First-principles data

With r²SCAN, we obtain for the Ca-Pd-Al compound Ca3PdAl3 in C2/m an elastic constant (C44) of 33.6 GPa, an elastic constant (C55) of 34.5 GPa, an elastic constant (C66) of 21.8 GPa, an elastic constant (C15) of -1.1 GPa, an elastic constant (C25) of 8.0 GPa and an elastic constant (C35) of -4.1 GPa.

Calculations on C6H9IS3 in P-1 with r²SCAN+rVV10 yield an elastic constant (C44) of 5.7 GPa, an elastic constant (C55) of 2.3 GPa, an elastic constant (C66) of 10.6 GPa, an elastic constant (C14) of -0.3 GPa, an elastic constant (C15) of 0.4 GPa and an elastic constant (C16) of -3.3 GPa.